Computed values

Formula & Space group & Case & Method & Ionization potential [eV] \\
\hline
ZnIn2SeS3 & P2/m & (001) surface & r2SCAN & 6.54 \\